Simulation summary

When Ta3Pt4C (P4mm) is calculated with r²SCAN, the crystallographic density D<sub>x</sub> is 18.54 g/cm3, the decomposition energy (negative if stable) is 65 meV atom⁻¹, the cohesive energy E<sub>c</sub> is 7.49 eV atom⁻¹ and the density of states at the Fermi level is 0.36 per eV per atom.
We ran r2SCAN+rVV10 on SrCdGe (Pnma) and found that its crystallographic density D<sub>x</sub> is 5.99 g/cm3, its decomposition energy (negative if stable) is -39 meV atom⁻¹, its cohesive energy E<sub>c</sub> is 3.02 eV atom⁻¹ and its density of states at the Fermi level is 0.09 per eV per atom.